crystal & symmetry & system & theory & remark & result \\
\hline
rhombohedral LaAlO3 & R-3c & Hf on Al's site, with the pure elements as reservoirs & HSE & a hybrid suits this metal reservoir poorly; not checked against measurements & midgap formation energy -0.62 eV; most stable charge state with the Fermi level at midgap 1 e; E_form at the VBM (q = +1) -3.36 eV \\
indium aluminum phosphide (InAl3P4) & P-43m & carbon dopant on an indium site (C_In), ordered alloy, chemical potentials referenced to the elemental phases & HSE & not checked against measurements & midgap formation energy 4.37 eV; most stable charge state with the Fermi level at midgap 1 e; E_form at the VBM (q = +1) 3.17 eV; E_form at the VBM (q = 0) 4.88 eV; E_form at the VBM (q = -1) 6.61 eV \\
magnesium zinc oxide (MgZnO2) & Pmc21 & lithium dopant on a magnesium site (Li_Mg), ordered alloy, chemical potentials referenced to the elemental phases & rev-vdW-DF2 with HSE06 band edges & not checked against measurements & midgap formation energy 2.86 eV; most stable charge state with the Fermi level at midgap -1 e \\
BiSbTe3 & P2/m & Cu on Bi's site, an ordered alloy, with the pure elements as reservoirs & rev-vdW-DF2 with HSE06 band edges & an unsure finite-size correction; not checked against measurements & midgap formation energy 0.75 eV; most stable charge state with the Fermi level at midgap -2 e \\
orthorhombic PbZrO3 & - & vanadium dopant on a lead site, 4h position coordinated to 8 O (mean distance 2.73 Å), μi referenced to the elemental phases & HSE & a hybrid suits this metal reservoir poorly; not checked against measurements & midgap formation energy -2.14 eV; most stable charge state with the Fermi level at midgap 1 e; E_form at the VBM (q = +3) -7.86 eV; E_form at the VBM (q = +1) -4.10 eV; E_form at the VBM (q = 0) -1.55 eV; E_form at the VBM (q = -2) 5.54 eV \\
Al4Sb3As & P-43m & tantalum dopant on an aluminum site (Ta_Al), ordered alloy, chemical potentials referenced to the elemental phases & r²SCAN+rVV10 with HSE06 band edges & not checked against measurements & midgap formation energy 2.84 eV; most stable charge state with the Fermi level at midgap 0.00 e \\
magnesium zinc selenide (MgZn3Se4) & P-43m & sulfur dopant on a selenium site (S_Se), ordered alloy, chemical potentials referenced to the elemental phases & rev-vdW-DF2 with HSE06 band edges & not checked against measurements & midgap formation energy -0.35 eV; most stable charge state with the Fermi level at midgap 0.00 e \\
Si2CN4 & Aea2 & La on Si's site, with the pure elements as reservoirs & rev-vdW-DF2 with HSE06 band edges & not converged with the cell's size; not checked against measurements & midgap formation energy 0.05 eV; most stable charge state with the Fermi level at midgap -1 e \\
Mg3CdTe4 & P-43m & Be on Cd's site, an ordered alloy, with the pure elements as reservoirs & rev-vdW-DF2 with HSE06 band edges & not checked against measurements & midgap formation energy 0.28 eV; most stable charge state with the Fermi level at midgap 0.00 e \\
yttrium aluminum nitride (YAl3N4) & Cm & scandium dopant on an aluminum site (Sc_Al), ordered alloy, Wyckoff position 2a, coordinated by 4 N at an average distance of 1.95 Å, chemical potentials referenced to the elemental phases & rev-vdW-DF2 with HSE06 band edges & not checked against measurements & midgap formation energy -0.84 eV; most stable charge state with the Fermi level at midgap 0.00 e \\